Y2Zn12Ga5 (R-3m) by r2SCAN => electrons per atom (filled shells, Ga 4p) 2.9, band centre from the Fermi level (filled shells, Ga 4p) -4.34 eV
Y2AuSi2 (P4/mbm) by r2SCAN => electrons per atom (filled shells, Y 4d) 2.2, band centre from the Fermi level (filled shells, Y 4d) -2.32 eV, electrons per atom (filled shells, Au 5d) 9.5, band centre from the Fermi level (filled shells, Au 5d) -4.98 eV, electrons per atom (filled shells, Si 3p) 3.0, band centre from the Fermi level (filled shells, Si 3p) -3.04 eV
hexagonal InNiY (P-62m, No. 189) by r2SCAN => electrons per atom (filled shells, In 5p) 2.4, band centre from the Fermi level (filled shells, In 5p) -2.44 eV
monoclinic C10H9ClN2O4 (Pc, No. 7) by r2SCAN+rVV10 => electrons per atom (filled shells, N 2p) 3.6, band centre from the valence band top (filled shells, N 2p) -4.99 eV, electrons per atom (filled shells, Cl 3p) 1.4, band centre from the valence band top (filled shells, Cl 3p) -7.63 eV
trigonal Ca9O2F14 (P-3, No. 147) by r2SCAN => electrons per atom (filled shells, O 2p) 5.4, band centre from the valence band top (filled shells, O 2p) -0.11 eV, electrons per atom (filled shells, F 2p) 5.8, band centre from the valence band top (filled shells, F 2p) -3.40 eV
NASICON-type RbSn2P3O12 by r2SCAN => electrons per atom (filled shells, Rb 4p) 6.0, band centre from the valence band top (filled shells, Rb 4p) -7.62 eV, electrons per atom (filled shells, Sn 5s) 0.6, band centre from the valence band top (filled shells, Sn 5s) -8.06 eV, electrons per atom (filled shells, Sn 5p) 0.9, band centre from the valence band top (filled shells, Sn 5p) -5.49 eV
triclinic C12H28Cs2MgN12O22 (P-1, No. 2) by r2SCAN+rVV10 => electrons per atom (filled shells, Cs 5p) 6.0, band centre from the valence band top (filled shells, Cs 5p) -5.21 eV, electrons per atom (filled shells, C 2p) 1.8, band centre from the valence band top (filled shells, C 2p) -6.30 eV, electrons per atom (filled shells, O 2p) 4.9, band centre from the valence band top (filled shells, O 2p) -2.86 eV
La8RuAu2C (P-1) by r2SCAN => electrons per atom (filled shells, La 5d) 2.1, band centre from the Fermi level (filled shells, La 5d) -1.51 eV, electrons per atom (filled shells, La 4f) 0.2, band centre from the Fermi level (filled shells, La 4f) -1.45 eV, electrons per atom (filled shells, Ru 4d) 7.4, band centre from the Fermi level (filled shells, Ru 4d) -2.30 eV
triclinic CoOs(NH3)6(SCN)6 (P-1, No. 2) by r2SCAN+rVV10 => electrons per atom (filled shells, N 2p) 3.9, band centre from the valence band top (filled shells, N 2p) -5.64 eV, electrons per atom (filled shells, H 1s) 0.4, band centre from the valence band top (filled shells, H 1s) -8.07 eV, electrons per atom (filled shells, S 3p) 4.2, band centre from the valence band top (filled shells, S 3p) -3.72 eV
Sc6C2ON2 (C2/m) by r2SCAN => electrons per atom (filled shells, Sc 3d) 1.6, band centre from the Fermi level (filled shells, Sc 3d) -2.64 eV, electrons per atom (filled shells, C 2p) 3.5, band centre from the Fermi level (filled shells, C 2p) -1.90 eV, electrons per atom (filled shells, O 2p) 5.0, band centre from the Fermi level (filled shells, O 2p) -5.60 eV
tetragonal Sn3AgPt4Sr2 (P-4m2, No. 115) by r2SCAN => electrons per atom (filled shells, Sn 5p) 2.9, band centre from the Fermi level (filled shells, Sn 5p) -3.35 eV
monoclinic AuSe (C2/c, No. 15) by r2SCAN => electrons per atom (filled shells, Au 5d) 9.5, band centre from the Fermi level (filled shells, Au 5d) -4.31 eV, electrons per atom (filled shells, Se 4p) 4.5, band centre from the Fermi level (filled shells, Se 4p) -3.94 eV
monoclinic ScLi3Br6 (C2, No. 5) by r2SCAN+rVV10 => electrons per atom (filled shells, Sc 3d) 1.5, electrons per atom (filled shells, Br 4p) 5.6, band centre from the valence band top (filled shells, Br 4p) -1.42 eV
tetragonal AlHf4Ge (I422, No. 97) by r2SCAN => electrons per atom (filled shells, Hf 5d) 3.0, band centre from the Fermi level (filled shells, Hf 5d) -1.36 eV, electrons per atom (filled shells, Al 3p) 2.4, band centre from the Fermi level (filled shells, Al 3p) -2.47 eV, electrons per atom (filled shells, Ge 4s) 1.2, band centre from the Fermi level (filled shells, Ge 4s) -9.06 eV
monoclinic C9H7NO2 (P21, No. 4) by r2SCAN+rVV10 => electrons per atom (filled shells, C 2p) 2.7, band centre from the valence band top (filled shells, C 2p) -4.57 eV, electrons per atom (filled shells, H 1s) 0.7, band centre from the valence band top (filled shells, H 1s) -4.97 eV, electrons per atom (filled shells, O 2p) 4.6, band centre from the valence band top (filled shells, O 2p) -3.07 eV
monoclinic RbSiH (P21/m, No. 11) by r2SCAN+rVV10 => electrons per atom (filled shells, Rb 4p) 6.0, band centre from the valence band top (filled shells, Rb 4p) -12.35 eV, electrons per atom (filled shells, Si 3p) 3.1, band centre from the valence band top (filled shells, Si 3p) -2.57 eV, electrons per atom (filled shells, H 1s) 1.1, band centre from the valence band top (filled shells, H 1s) -5.53 eV
triclinic C9H13FN6O3 (P-1, No. 2) by r2SCAN+rVV10 => electrons per atom (filled shells, C 2p) 2.3, band centre from the valence band top (filled shells, C 2p) -5.78 eV, electrons per atom (filled shells, H 1s) 0.5, band centre from the valence band top (filled shells, H 1s) -6.79 eV, electrons per atom (filled shells, O 2p) 4.8, band centre from the valence band top (filled shells, O 2p) -3.66 eV
orthorhombic AlBaNaF6 (Pna21, No. 33) by r2SCAN => electrons per atom (filled shells, Ba 5p) 5.9, band centre from the valence band top (filled shells, Ba 5p) -8.20 eV, electrons per atom (filled shells, Al 3p) 0.5, band centre from the valence band top (filled shells, Al 3p) -2.62 eV, electrons per atom (filled shells, F 2p) 5.8, band centre from the valence band top (filled shells, F 2p) -1.30 eV
monoclinic PaNaCsS3 (P21/m, No. 11) by r2SCAN+rVV10 => electrons per atom (filled shells, Cs 5p) 6.0, band centre from the valence band top (filled shells, Cs 5p) -9.72 eV, electrons per atom (filled shells, Pa 6d) 2.4, electrons per atom (filled shells, Pa 5f) 1.8, band centre from the valence band top (filled shells, Pa 5f) -1.29 eV, electrons per atom (filled shells, S 3p) 4.8
TiO2 (I4/mmm) by r2SCAN => electrons per atom (filled shells, Ti 3d) 2.0, band centre from the valence band top (filled shells, Ti 3d) -3.24 eV, electrons per atom (filled shells, O 2p) 4.9, band centre from the valence band top (filled shells, O 2p) -2.48 eV
orthorhombic HfCo2Ge (Cmcm, No. 63) by r2SCAN => electrons per atom (filled shells, Co 3d) 7.8, band centre from the valence band top (filled shells, Co 3d) -2.34 eV, electrons per atom (filled shells, Hf 5d) 3.2, band centre from the valence band top (filled shells, Hf 5d) -2.68 eV, electrons per atom (filled shells, Ge 4s) 1.4, band centre from the valence band top (filled shells, Ge 4s) -9.81 eV
Zr3NiIr2Ga2Al (Amm2) by r2SCAN => electrons per atom (filled shells, Ga 4s) 1.2, band centre from the Fermi level (filled shells, Ga 4s) -6.98 eV, electrons per atom (filled shells, Ga 4p) 2.4, band centre from the Fermi level (filled shells, Ga 4p) -3.13 eV, electrons per atom (filled shells, Al 3p) 2.3, band centre from the Fermi level (filled shells, Al 3p) -3.17 eV
BiMg2VO6 (Pnma) by r2SCAN => electrons per atom (filled shells, Bi 6s) 1.7, band centre from the valence band top (filled shells, Bi 6s) -7.87 eV, electrons per atom (filled shells, Bi 6p) 1.4, band centre from the valence band top (filled shells, Bi 6p) -2.84 eV, electrons per atom (filled shells, V 3d) 3.0, band centre from the valence band top (filled shells, V 3d) -3.20 eV
trigonal MnCaTlCl6 (P-3, No. 147) by r2SCAN+U+rVV10 => electrons per atom (filled shells, Tl 6s) 1.5, band centre from the valence band top (filled shells, Tl 6s) -3.83 eV, electrons per atom (filled shells, Tl 6p) 1.0, electrons per atom (filled shells, Mn 3d) 5.2, band centre from the valence band top (filled shells, Mn 3d) -2.80 eV, electrons per atom (filled shells, Cl 3p) 5.6
Sc2TiRh5Si2 (P4/mbm) by r2SCAN => electrons per atom (filled shells, Si 3p) 2.8, band centre from the Fermi level (filled shells, Si 3p) -4.72 eV
C20H12B2Br2 (P21/c) by r2SCAN+rVV10 => electrons per atom (filled shells, C 2p) 3.1, electrons per atom (filled shells, H 1s) 0.7, band centre from the valence band top (filled shells, H 1s) -5.83 eV, electrons per atom (filled shells, B 2p) 2.0, electrons per atom (filled shells, Br 4p) 5.2, band centre from the valence band top (filled shells, Br 4p) -2.35 eV
LaMg3Co (P21/m) by r2SCAN => electrons per atom (filled shells, La 5d) 3.0, band centre from the Fermi level (filled shells, La 5d) -1.94 eV, electrons per atom (filled shells, La 4f) 0.3, band centre from the Fermi level (filled shells, La 4f) -1.35 eV, electrons per atom (filled shells, Co 3d) 8.1, band centre from the Fermi level (filled shells, Co 3d) -1.46 eV
monoclinic ordered Cs0.25Rb0.5K0.25Cl (P2/m, No. 10) by r2SCAN+rVV10 => electrons per atom (filled shells, Cl 3p) 5.8, band centre from the valence band top (filled shells, Cl 3p) -0.38 eV
monoclinic AlInTe3 (Cc, No. 9) by r2SCAN+rVV10 => electrons per atom (filled shells, Te 5p) 4.3, band centre from the valence band top (filled shells, Te 5p) -2.46 eV
tetragonal La2BaO2 (I4/mmm, No. 139) by r2SCAN+rVV10 => electrons per atom (filled shells, Ba 5p) 6.0, band centre from the Fermi level (filled shells, Ba 5p) -14.54 eV, electrons per atom (filled shells, La 5d) 1.4, band centre from the Fermi level (filled shells, La 5d) -3.86 eV, electrons per atom (filled shells, La 4f) 0.2, band centre from the Fermi level (filled shells, La 4f) -4.44 eV
monoclinic RuAuTe4 (P2/m, No. 10) by r2SCAN+rVV10 => electrons per atom (filled shells, Te 5p) 4.1, band centre from the Fermi level (filled shells, Te 5p) -3.20 eV
trigonal Sn2HfRa3O9 (P-3m1, No. 164) by r2SCAN => electrons per atom (filled shells, Hf 5d) 1.8, band centre from the valence band top (filled shells, Hf 5d) -2.68 eV, electrons per atom (filled shells, Sn 5s) 0.6, band centre from the valence band top (filled shells, Sn 5s) -6.33 eV, electrons per atom (filled shells, Sn 5p) 0.9, band centre from the valence band top (filled shells, Sn 5p) -3.68 eV